Computed values

We ran HSE06 on r2SCAN+rVV10 geometries on a freestanding (001)-oriented tetragonal Hf0.5Zr0.5O2 (P42/nmc) thin film with a thickness of 6 cation layers (indices based on a 3.6 × 3.6 × 5.2 Å unit cell, alternating Hf/Zr layers, 1 substitution(s) of 2 F for one O per 26 Å² on each side) (remark: not checked against measurements; the film left that phase as it relaxed, and what it became depends on the search) and found that its area-normalized excess energy ΔE/2A (average of both faces, relative to the crystal and free HF and H2O at 0 K) is -0.442 J m⁻², its formation energy relative to bulk monoclinic P21/c and gas-phase HF and H2O at 0 K is 6.3 meV per cation, its reaction energy relative to the bare film per O replaced by 2 F, consuming HF and releasing H2O (negative if favorable) is -2.785 eV and its abs. face-to-face vacuum-level offset is 0.00 eV. We ran r2SCAN on r2SCAN+rVV10 geometries on a freestanding (001)-oriented HfO2 thin film 6 cation layers thick, cut from the ferroelectric orthorhombic Pca2_1 phase (bulk P ∥ c, 2 HF/face taken up in a 26 Å² cell, P+ and P− faces as cut) (remark: not checked against measurements; the film left that phase as it relaxed, and what it became depends on the search) and found that its surface excess energy per unit area relative to the parent crystal and gaseous HF at 0 K, averaged over both sides is -1.127 J m⁻² and its energy measured from the monoclinic (P21/c) bulk and a reservoir of free HF at 0 K is -245.4 meV per cation. We ran PBEsol on r2SCAN+rVV10 geometries on a freestanding (111)-oriented ZrO2 thin film 4 cation layers thick, cut from the ferroelectric orthorhombic Pca2_1 phase (uncapped clean surfaces, c-axis polar) (remark: not checked against measurements; includes the effect of the field from its faces' net charge) and found that its surface excess energy per unit area relative to the parent crystal, averaged over both sides is 1.262 J m⁻² and its ΔE vs. bulk monoclinic (P21/c) is 502.7 meV per cation.